Simulation summary

## trigonal GaB₂As₃ [#156], point defect Cd_B (site 1 of 4), sublattice concentration 1/16
PBE+D3(BJ) results
calculated energy separation between the highest filled and lowest empty states: 0.000 eV

## trigonal GaAlB₂N₄ [#156], point defect Hg_Ga, sublattice concentration 1/4
r²SCAN results
calculated energy separation between the highest filled and lowest empty states: 0.000 eV